Compound & System & Functional & Remark & E$_{th}$ (thermochemical, 0 K) [eV] \\
\hline
gas-phase dissociative electron attachment e⁻ + HfH(NMe2)2 → Hf(NMe2)2 + H⁻ & - & B2GP-PLYP-D3(BJ)//ωB97X-D3(BJ) & not checked against measurements & 2.40 \\
gas-phase ion-pair formation e⁻ + AlH3(thf) → AlH3⁻ + THF⁺ + e⁻ & thf: tetrahydrofuran & PBE0-D3(BJ)//ωB97X-D3(BJ) & not checked against measurements & 9.60 \\
gas-phase dissociative ionization e⁻ + InMe2(OH) → InMe2 + OH⁺ + 2 e⁻ & - & r2SCAN-D4//ωB97X-D3(BJ) & not checked against measurements & 16.84 \\
dissociation of an isolated SeH(NH$_2$) molecule into Se(NH$_2$) and H⁻ upon capture of a free electron & - & ωB97M-V//ωB97X-D3(BJ) & not checked against measurements & 2.01 \\
the gas-phase dissociative ionization e⁻ + BCl2(NCO) → BCl(NCO)⁺ + Cl + 2 e⁻ & - & B2GP-PLYP-D3(BJ)//ωB97X-D3(BJ) & not checked against measurements & 11.90 \\
gas-phase dissociative electron attachment e⁻ + AlMeCl2 → AlMeCl + Cl⁻ & - & r2SCAN-D4//ωB97X-D3(BJ) & not checked against measurements & 1.46 \\
gas-phase dissociative ionization e⁻ + RuMeCl3 → RuMeCl2⁺ + Cl + 2 e⁻ & - & B2GP-PLYP-D3(BJ)//ωB97X-D3(BJ) & not checked against measurements; a ground state's spin is unsure & 11.73 \\
the gas-phase dissociative electron attachment e⁻ + PH2(NHMe) → PH(NHMe)⁻ + H & - & PBE0-D3(BJ)//ωB97X-D3(BJ) & not checked against measurements & 2.50 \\
EI fragmentation of gaseous Ni(N$_2$) to Ni⁺ (Ni(N$_2$) + e⁻ → Ni⁺ + N$_2$ + 2e⁻) & - & CCSD(T)//ωB97X-D3(BJ) & not checked against measurements; a large triples correction & 8.53 \\
dissociative electron attachment to gas-phase SiF$_4$(py) yielding F⁻ and SiF$_3$(py) & py: pyridine & B2GP-PLYP-D3(BJ)//ωB97X-D3(BJ) & not checked against measurements & 2.41 \\
the gas-phase dissociative ionization e⁻ + InCl2(NMe2) → InCl(NMe2) + Cl⁺ + 2 e⁻ & - & r2SCAN-D4//ωB97X-D3(BJ) & not checked against measurements & 16.62 \\
gas-phase ion-pair formation e⁻ + TiF4(NCMe) → TiF3(NCMe)⁺ + F⁻ + e⁻ & NCMe: acetonitrile & ωB97M-V//ωB97X-D3(BJ) & not checked against measurements & 8.87 \\
gas-phase ion-pair formation e⁻ + SH(NEtMe) → S(NEtMe)⁺ + H⁻ + e⁻ & - & CCSD(T)//ωB97X-D3(BJ) & not checked against measurements & 9.71 \\
the gas-phase dissociative ionization e⁻ + GeCl3(OSiH3) → GeCl2(OSiH3) + Cl⁺ + 2 e⁻ & - & ωB97M-V//ωB97X-D3(BJ) & not checked against measurements & 16.86 \\
dissociative electron attachment to gas-phase WCl$_5$(OH$_2$) yielding WCl$_4$(OH$_2$)⁻ + Cl & - & r2SCAN-D4//ωB97X-D3(BJ) & not checked against measurements & 0.90 \\
gas-phase dissociative ionization e⁻ + IrCp(CO)(OH2) → IrCp(CO) + H2O⁺ + 2 e⁻ & - & r2SCAN-D4//ωB97X-D3(BJ) & not checked against measurements; a ground state's spin is unsure & 13.12 \\
the gas-phase dissociative ionization e⁻ + TiF2Cl2 → TiF2Cl + Cl⁺ + 2 e⁻ & - & r2SCAN-D4//ωB97X-D3(BJ) & not checked against measurements & 17.31 \\
dissociative electron attachment to gas-phase GeI$_4$ yielding GeI$_3$⁻ + I & - & ωB97M-V//ωB97X-D3(BJ) & not checked against measurements & -1.61 \\
gas-phase dissociative ionization e⁻ + Ni(MeCp)(allyl) → Ni(allyl)⁺ + MeCp + 2 e⁻ & - & PBE0-D3(BJ)//ωB97X-D3(BJ) & not checked against measurements & 10.44 \\
the gas-phase dissociative ionization e⁻ + Ga(PH3) → Ga⁺ + PH3 + 2 e⁻ & - & r2SCAN-D4//ωB97X-D3(BJ) & not checked against measurements & 6.54 \\
gas-phase dissociative electron attachment e⁻ + SiCl3(acac) → SiCl3⁻ + acac & acac: acetylacetonato & PBE0-D3(BJ)//ωB97X-D3(BJ) & not checked against measurements & 1.19 \\
gas-phase ion-pair formation e⁻ + PH2(OSiMe3) → PH(OSiMe3)⁺ + H⁻ + e⁻ & - & ωB97M-V//ωB97X-D3(BJ) & not checked against measurements & 9.83 \\
gas-phase dissociative ionization e⁻ + AlMe2(OAc) → AlMe2 + OAc⁺ (rearranged) + 2 e⁻ & - & CCSD(T)//ωB97X-D3(BJ) & not checked against measurements & 13.76 \\
gas-phase dissociative electron attachment e⁻ + Sc(MeCp)2 → Sc(MeCp)⁻ + MeCp & - & ωB97M-V//ωB97X-D3(BJ) & not checked against measurements & 3.82 \\